{"formula": "pair of neutral Cu and Br atoms in vacuum", "case": "lowest electronic state found, classical scattering by the repulsive part of the potential, by centre-of-mass energy", "xc": "scalar-relativistic LDA", "remark": "not checked against measurements", "momentum-transfer cross section at 100 eV [Å²]": 3.60, "momentum-transfer cross section at 300 eV [Å²]": 2.32, "momentum-transfer cross section at 1000 eV [Å²]": 1.32, "momentum-transfer cross section at 3000 eV [Å²]": 0.676}
{"formula": "a-InGaZnO4 (low density, 5.24 g/cc)", "case": "O atom (neighbours Zn at 1.95 Å (which has 4 O), Zn at 1.96 Å (3 O), Zn at 2.05 Å (3 O), In at 2.13 Å (5 O); 3.35 Å from the defect) at an O vacancy (charge 0; the missing O was bonded to 1 In and 2 Zn; nearest metals Zn at 1.6 Å, In at 1.8 Å, Zn at 2.1 Å, Zn at 3.8 Å and In at 4.0 Å)", "xc": "HSE06 on r²SCAN geometries", "remark": "such values missed their lab check; a learned potential made the glass", "¹⁷O C_Q [MHz]": -1.53, "quadrupolar asymmetry": 0.45}
{"formula": "AlN(10-10) surface with each top-layer Al capped by one OH and each top-layer N by one H", "case": "band of the bend of OH bonded to Al (mixed with the Al-O stretch of OH bonded to Al; 6 modes per cell), 0.9 nm² cell", "xc": "PBEsol", "remark": "not checked against measurements", "absolute IR intensity A per cell (E-field perpendicular to the surface) [km/mol]": 130}
{"formula": "(0001) face of beta-Si3N4 bearing 6.0 fluorine atoms and 6.0 NH groups per square nanometer", "case": "etch step (*N)2(*NH)SiF + HF(g) + NH3(g) → (*N)2SiF2···*NH2 + NH3(g) (HF adding across the Si-N back bond (to *NH), with NH3 as the proton's relay), 1.50 nm² cell", "xc": "transition-state theory on r²SCAN+rVV10", "remark": "this method missed its lab check on barriers; the products lie above the transition state", "log10 of the elementary-step rate constant in s⁻¹ from the adsorbed state at T = 25 °C": -8.1, "log10 of the elementary-step rate constant in s⁻¹ from the adsorbed state at T = 250 °C": 0.1, "log10 of the elementary-step rate constant in s⁻¹ from the adsorbed state at T = 600 °C": 4.4}
{"formula": "the gas-phase dissociative electron attachment e⁻ + SiH2(OMe)2 → SiH2(OMe) + OCH3⁻", "xc": "CCSD(T)//ωB97X-D3(BJ)", "remark": "not checked against measurements", "thermodynamic energy threshold E_thr at 0 K [eV]": 3.57}
{"formula": "amorphous Al2O3 with 7.2 OH/nm²", "case": "MoO2Cl2 adsorbed on a full inhibitor layer of hexafluoroacetylacetone (enol) (bound by Hhfac + OH* → C5HO2F6* + H2O; 2.7 per nm²), 1.11 nm² cell, gas at 10 Pa", "xc": "transition-state theory on HSE06-D3(BJ)//r²SCAN+rVV10", "remark": "not checked against measurements; one patch of a glass that a learned potential made; the slab has a lower form; with estimated vibrations", "log₁₀ of the equilibrium fractional surface coverage of the undissociated molecule at 400 °C, reactions excluded": -10.0}
{"formula": "amorphous In-Zn oxide (In:Zn = 1:1)", "case": "O atom (neighbours Zn at 2.04 Å (which has 5 O), In at 2.06 Å (5 O), Zn at 2.15 Å (5 O), In at 2.21 Å (5 O); 2.55 Å from the defect) at interstitial H (charge -1; as H on metal; nearest metals In at 1.8 Å, Zn at 1.9 Å, In at 2.5 Å, In at 2.8 Å and Zn at 2.8 Å)", "xc": "LAK ΔSCF on r²SCAN geometries", "remark": "not checked against measurements; a learned potential made the glass; usually not the lowest form at this charge; without the cell's charged background, about 0.2 eV higher per unit of positive charge", "O 1s XPS binding energy shift vs. the mean over O atoms in the defect-free film [eV]": -1.13}
{"formula": "coincidence interface of Ru(0001) with N-terminated WC-type TaN(0001)", "case": "matched at 16:13 surface cells, rotated by 13.9°, TaN strained by 2.2% and 2.2%", "xc": "r2SCAN", "remark": "an idealized interface", "lowest formation energy of an interfacial Ru vacancy (against bulk Ru) [eV]": 0.56, "lowest formation energy of an interfacial Ru interstitial (against bulk Ru) [eV]": 5.09}
{"formula": "0.25 ML O(fcc)/Ir(111)-(2×2)", "case": "C atom (in C2H5; bonded to 3 H and C) of reacted AlEt3 (split into C4H10Al (on Ir and O) and C2H5 (on O)), coverage 0.98 per nm²", "xc": "r²SCAN+rVV10", "remark": "other products may be lower", "shortest C–H bond length [angstrom]": 1.09, "largest bonded C–H distance [angstrom]": 1.11, "internuclear distance of the carbon-carbon bond [angstrom]": 1.51, "z coordinate relative to the highest non-hydrogen atom of the slab without adsorbate [angstrom]": 2.0}
{"formula": "clean (0001) facet of Ru", "case": "RuO4 adsorbed on a full inhibitor layer of butylphosphonic acid (bound by BuPO3H2 → PC4H10O3* + ½ H2; 5.7 per nm²), less one molecule per cell,, 1.57 nm² cell, gas at 10 Pa", "xc": "transition-state theory on rev-vdW-DF2//r²SCAN+rVV10", "remark": "not checked against measurements; it binds more strongly between the inhibitors; the adsorbed precursor is ionized, so this holds only at about one per cell; the reference layer relaxed to a lower form; with estimated vibrations", "log₁₀ of the equilibrium fractional surface coverage of the undissociated molecule at 250 °C, reactions excluded": -0.2}
{"formula": "c-boron nitride", "case": "Sb on the B site, charge +2, no free-carrier scattering, 1e20 defects/cm³", "xc": "PBEsol (partly with r²SCAN force constants) + T-matrix and Boltzmann transport", "remark": "the same calculation in r2SCAN missed its lab check on dopants that give free carriers; from a small supercell, whose images affect the defect strongly", "average inverse relaxation time for phonon-defect scattering at 3 THz (mass term only) [ns⁻¹]": 3.0, "average inverse relaxation time for phonon-defect scattering at 4 THz (mass term only) [ns⁻¹]": 16, "average inverse relaxation time for phonon-defect scattering at 6 THz (mass term only) [ns⁻¹]": 700, "average inverse relaxation time for phonon-defect scattering at 8 THz (mass term only) [ns⁻¹]": 230, "average inverse relaxation time for phonon-defect scattering at 12 THz (mass term only) [ns⁻¹]": 64, "average inverse relaxation time for phonon-defect scattering at 16 THz (mass term only) [ns⁻¹]": 60}
{"formula": "Sn-O bond breaking by HF(aq) in SnO2 modeled as a Sn(OH)2F-OSn(OH)3 cluster", "case": "3 further explicit waters, etchant at 1 mol/L, a path on which the metal first binds the new group", "xc": "ωB97M-V/SMD//B3LYP-D4", "remark": "this method missed its lab check; includes the metal's uptake of water; the metal may hold too few waters; forms with a further bridge, which can be much lower, were left out", "G_rel of the reactant complex (RC) at 25 °C, with the infinitely separated reactants set to zero [kJ mol⁻¹]": -85.9, "Gibbs activation energy ΔG‡ of TS1 measured from the separate reactants (2 H transfers with formation of the Sn-F bond, 25 °C) [kJ mol⁻¹]": -69.1, "ΔG(separated reactants → intermediate) at 25 °C, with the bond still intact and a new ligand other than water on the metal [kJ mol⁻¹]": -117.0, "ΔG(separated reactants → product complex) at 25 °C [kJ mol⁻¹]": -104.0}